Computed values

crystal	system	method	remark	result
Ga vacancy with added 2 H near the interface of amorphous HfO2 on amorphous InGa3Zn2O8	3.0 Å deep in a-InGa3Zn2O8, measured from interface 1	HISS	one site in one model; a metastable level in HSE06; includes a wider rearrangement of the stack; the same calculation in HSE06 missed its lab check	defect level (0/-1) above EV of a-InGa3Zn2O8 1.25 eV
V_O near the a-Al2O3/a-InGa3Zn2O8 interface	site in the amorphous InGa3Zn2O8 film, 1.1 Å off interface 1, bonds to 2 gallium and 1 indium	HISS	one site in one model; one charge is only metastable; the glass itself may hold the carrier; a lower structure may be missing; the same calculation in HSE06 missed its lab check	defect level (+2/0) above EV of a-InGa3Zn2O8 4.28 eV